Simulation summary

Crystal  Space group  Method  Calculated smallest direct gap [eV]
rhombohedral HgZn4Se2Te3  R3m  HSE06  0.632
trigonal BeCdHgS3  P3m1  HSE06  1.870